Calculated properties

Within G0W0@ωB97X-D3(BJ)//ωB97X-D3(BJ), gaseous NC4H8 (name: the neutral radical of the pyrrolidino ligand) (remark: not checked against measurements) is found to have a binding energy of the occupied level numbered 1 from the HOMO, degenerate sets counted once of 9.4 eV, a binding energy of the occupied level numbered 2 from the HOMO, degenerate sets counted once of 9.8 eV, a binding energy of the occupied level numbered 3 from the HOMO, degenerate sets counted once of 10.4 eV, a binding energy of the occupied level numbered 4 from the HOMO, degenerate sets counted once of 12.2 eV, a binding energy of the occupied level numbered 5 from the HOMO, degenerate sets counted once of 12.5 eV and a binding energy of the occupied level numbered 6 from the HOMO, degenerate sets counted once of 13.3 eV.

Within harmonic transition-state theory on optB88-vdW//rev-vdW-DF2, the reaction Si2Cl6* → SiCl2SiCl3* + Cl* on Si-terminated CoSi2(111) precovered with 5.4 Co per nm² (1.12 nm² cell) (remark: the same calculation in rev-vdW-DF2 missed its lab check on clean surfaces' barriers; the saddle is mainly another motion than the bond's breaking; may be too fast, as any rise to the separated fragments isn't counted) is found to have a log10 k_fwd (s⁻¹) at 200 °C of 11.2, a log10 k_fwd (s⁻¹) at 300 °C of 11.4, a log10 k_fwd (s⁻¹) at 400 °C of 11.5 and a log10 of the reactive sticking coefficient at 300 °C of 0.0.

A Ga atom (with a share of the trapped electrons; neighbours O at 1.90, 1.93 and 1.94 Å; nearest metal Ga at 2.62 Å; 1.71 Å from the defect) at an O vacancy with one H 2.3 Å away (charge -1; as H on metal; the missing O was bonded to 1 In and 3 Ga; the metals nearest to the vacant site are Ga at 1.6 Å, Ga at 1.7 Å, Ga at 2.3 Å, In at 2.7 Å and Ga at 3.3 Å) in amorphous indium gallium oxide with an atomic In:Ga ratio of 1:2 was studied in r2SCAN meta-GGA (remark: such values missed their lab check; a learned potential made the glass; metals trap two of the electrons, and in HSE06 such forms are almost never as stable as charge +1; the sign means little, as η is near 1), where its ⁷¹Ga quadrupole coupling constant (C_Q) equals 17.5 MHz and its quadrupolar asymmetry equals 0.96.

Technetium incorporated on the hafnium sublattice in monoclinic hafnium oxide (space group P21/c) (charge +2, spin 1/2, about C1 symmetry, nucleus: Tc with 7 O at 1.82 to 2.27 Å, part of the defect and with the most spin) was studied in HSE06 hybrid DFT (remark: transition-metal guests' couplings missed their lab check; the orbital term is left out, and may be large), where its ⁹⁹Tc dipolar hyperfine constant b (A∥ = a + 2b) equals 137 MHz.

Within harmonic transition-state theory on optB88-vdW//rev-vdW-DF2, *HCOOH → *COOH + *H on Rh(211) predosed with chlorine to 5.6 atoms nm⁻² (1.07 nm² cell) (remark: the same calculation in rev-vdW-DF2 missed its lab check on clean surfaces' barriers; the barrier may be too high, as the path starts above the reactants' lowest state) is found to have a log10 k_fwd (s⁻¹) at 200 °C of 5.5, a log10 k_fwd (s⁻¹) at 300 °C of 6.6 and a log10 k_fwd (s⁻¹) at 400 °C of 7.4.

Within DD-PBE0 on HSE06 geometries, the (Si_Al–Hf_Al) defect complex in θ-Al2O3 (space group C2/m, monoclinic) (charge +1, spin 1/2, on the Al site with 4 O at a mean 1.77 Å and the Al site with 6 O at a mean 1.93 Å, about Cs symmetry, nucleus: Si with 4 O at 1.63 to 1.66 Å, part of the defect, 3.23 Å from the atom with the most spin) (remark: this charge is never the stable one) is found to have a ∫(ρ↑ − ρ↓) dV over the atom's Voronoi cell of 0.001 electrons.

Within r2SCAN+rVV10, the reaction OH(surface) + HCl(g) → Cl(surface) + H2O(g) on Ge(100)-(2×1) with one OH and one H on each dimer, all OH on the same side of the dimer row, after replacing 1.6 OH per nm² by Cl (1.28 nm² cell) (remark: this method missed its lab check on metals) is found to have a cumulative average reaction energy up to this coverage, starting from zero of -0.61 eV and a ΔE_r averaged over the coverage interval starting at 0.8 nm⁻² and ending at this coverage of -0.61 eV.

Within HSE06 on r2SCAN geometries, an In atom (bonded to 6 O at 2.13 to 2.35 Å) (the lower in coupling of 2 such) in amorphous In-Ga-Zn-O (In:Ga:Zn = 4:1:1) (defect-free, quenched sample 5) (remark: such values missed their lab check, which had only other elements; a learned potential made the glass; the sign means little, as η is near 1) is found to have a ¹¹⁵In NQCC (C_Q) of 202 MHz.